B1 Ir1 Na3 [P4/nmm, #129]
functional: r²SCAN, for the best-conducting or the mean polarisation
remark: above a zero of ε1 at 3.22 eV that is too damped to count
energy of the lowest plasmon for the best-conducting or the mean polarisation: 8.50 eV

titanium(III) oxyfluoride (TiOF) [P4/mmm, #123]
functional: r²SCAN, for the best-conducting or the mean polarisation
energy of the lowest plasmon for the best-conducting or the mean polarisation: 2.99 eV

Ba1 Ca2 Ir1 La1 [P4/mmm, #123]
functional: r²SCAN, for the best-conducting or the mean polarisation
remark: above a zero of ε1 at 0.44 eV that is too damped to count
energy of the lowest plasmon for the best-conducting or the mean polarisation: 9.27 eV

Ag1 Mg6 Zn3 [P6_3mc, #186]
functional: r²SCAN, for the best-conducting or the mean polarisation
energy of the lowest plasmon for the best-conducting or the mean polarisation: 10.85 eV